Si(100)-(2×1) with two Cl atoms per dimer, one at each end, I atom (in H2ISi; bonded to Si) of reacted SiH2I2 (split into ClH2ISi (with Cl from the slab, with no bond to the surface) and I (on Si)), coverage 0.85 per nm² / r²SCAN ΔSCF on r²SCAN+rVV10 geometries (remark: not checked against measurements; other products may be lower) / I 3d5/2 core-level shift with respect to Si-bound I in gaseous SiH$_{2}$I$_{2}$ -0.74 eV / initial-state part of BE(I 3d5/2) − BE(3d5/2 of Si-bonded I in SiH$_{2}$I$_{2}$ gas) 0.24 eV / final-state effect on the I 3d5/2 core-electron binding energy shift from I bonded to Si in gaseous SiH$_{2}$I$_{2}$ -0.98 eV